Computed values

We ran DFT-HSE06 on an O vacancy near the interface of Al2O3 on GaN(0001) (4.8 Å into the amorphous Al2O3 from interface 1, the Ga face, (0001), of GaN against Al2O3) (remark: one site in one model; one charge is only metastable; includes a wider rearrangement of the stack; the defect moves or rebonds away from this site; a lower structure may be missing; this method missed its lab check) and found that its Fermi level position above the GaN VBM where the stable charge state changes between +2 and +1 is 4.35 eV.
We ran HISS on nitrogen vacancy (V_N) in the vicinity of the SiO2/GaN(1-100) interface (0.5 Å from interface 1 on the GaN side, at a site with 3 Ga and 1 Si nearest neighbours) (remark: one site in one model; a metastable level in HSE06; includes a wider rearrangement of the stack; the same calculation in HSE06 missed its lab check) and found that its Fermi level position above the GaN VBM where the stable charge state changes between +2 and +1 is 1.69 eV.
When a substitutional Sb at the Si dangling-bond site (three N neighbours) near the interface between Si3N4 and the polar faces of GaN (a-Si3N4/GaN(000-1) N-face, interface 2, 5.1 Å into the a-Si3N4) is calculated with HISS (remark: one site in one model; a metastable level in HSE06; involves a charge at which the stack's own anions bond to each other; the carrier is trapped on other atoms nearby; the same calculation in HSE06 missed its lab check), the Fermi level position above the GaN VBM where the stable charge state changes between +2 and +1 is 1.47 eV and the Fermi level position above the GaN VBM where the stable charge state changes between +2 and 0 is 1.35 eV.
When nitrogen vacancy (V_N) in the vicinity of the Al2SiO5/GaN(0001) interface (GaN (0001) Ga-face against Al2SiO5, interface 1, 4.1 Å into GaN, site bonded to 4 Ga) is calculated with TASK (remark: one site in one model; one charge is only metastable; the same calculation in HSE06 missed its lab check), the Fermi level position above the GaN VBM where the stable charge state changes between +3 and +2 is -0.04 eV, the Fermi level position above the GaN VBM where the stable charge state changes between +3 and +1 is -0.11 eV and the Fermi level position above the GaN VBM where the stable charge state changes between +2 and +1 is -0.18 eV.
We ran DFT-r2SCAN on interstitial H near the HfO2/GaN(0001) interface (0.1 Å into GaN from interface 2, N face (000-1) of GaN against HfO2, bonded to 1 N at charge +1 and to 3 Hf at charge -1) (remark: one site in one model; one charge is only metastable; the H stays a proton, with its electrons on the stack's own atoms; the same calculation in HSE06 missed its lab check) and found that its Fermi level position above the GaN VBM where the stable charge state changes between +1 and 0 is 3.16 eV.
When near-interface Ga vacancy in a pseudomorphic Al0.5Ga0.5N/GaN(0001) heterostructure (in GaN, 3.6 Å from interface 1 (GaN (0001), Ga face, against Al0.5Ga0.5N), 4 N neighbours) is calculated with DFT-r2SCAN (remark: one site in one model; a metastable level in HSE06; a broken-symmetry spin state; the same calculation in HSE06 missed its lab check), the Fermi level position above the GaN VBM where the stable charge state changes between +1 and 0 is 0.05 eV.
We ran DFT-r2SCAN on near-interface Ga vacancy in a pseudomorphic Al0.25Ga0.75N/GaN(0001) heterostructure (in Al0.25Ga0.75N, 1.0 Å from interface 2 (GaN (000-1), N face, against Al0.25Ga0.75N), 4 N neighbours) (remark: one site in one model; one charge is only metastable; the defect moves or rebonds away from this site; not converged with the cell's size; the same calculation in HSE06 missed its lab check) and found that its Fermi level position above the GaN VBM where the stable charge state changes between +4 and +3 is -0.48 eV.